DFT results

According to rev-vdW-DF2, N(CH3)2 transfer from Al(N(CH3)2)3Cl* to the Al-terminated NiAl(100) surface to give Al(N(CH3)2)2Cl* and N(CH3)2* has a d(Al–N) at the transition state for the bond being cleaved of 3.02 Å, a modulus of the imaginary harmonic frequency of the transition structure on a rigid slab of 126 cm^-1, a net QTAIM charge on the adsorbate in the transition state of -1.84 e and an E_ZPE(TS) − E_ZPE(IS) of -0.07 eV.